At the r2SCAN level, Mn<sub>3</sub>Si<sub>5</sub> [P-4n2] shows a Mn 3d PDOS at E<sub>F</sub> (states/eV/Mn atom) of 0.87 and a Si 3p PDOS at E<sub>F</sub> (states/eV/Si atom) of 0.046.
According to r2SCAN, Sr<sub>2</sub>MgAg<sub>2</sub>Zn [Ibam] has a Sr 4d PDOS at E<sub>F</sub> (states/eV/Sr atom) of 0.85, an Ag 4d PDOS at E<sub>F</sub> (states/eV/Ag atom) of 0.032 and a Zn 3d PDOS at E<sub>F</sub> (states/eV/Zn atom) of 0.004.